rev-vdW-DF2 run on Ca2PtNiN (space group P4/mmm, tetragonal), palladium on the platinum site (PdPt), sublattice concentration 1/6 (remark: doubtful: it includes the strain energy of another functional's geometry) finished: ΔE_sub = 0.33 eV
DFT-PBEsol run on ScTi5Co6 (space group Immm) finished: D(E) averaged from about 0.4 eV below to about 0.4 eV above E_F = 1.053 states/eV per atom, spin polarization around the Fermi energy = 8.94 %, VRH shear modulus G = 57.52 GPa, Hill-averaged Young's modulus = 154.8 GPa, largest atomic spin magnetic moment = 0.672 Bohr magnetons, polycrystalline Poisson's ratio ν (Hill average) = 0.345
DFT-HSE06 run on Y2Al3Si2 (space group C2/m), (001) surface, 19.3 Å film finished: computed band-gap energy = 0.00 eV
SCAN+rVV10 run on NiAlSn (space group F-43m, cubic), neutral tin on the nickel site (SnNi), 24-atom simulation cell finished: D(E) averaged from about 0.4 eV below to about 0.4 eV above E_F = 0.261 states/eV per atom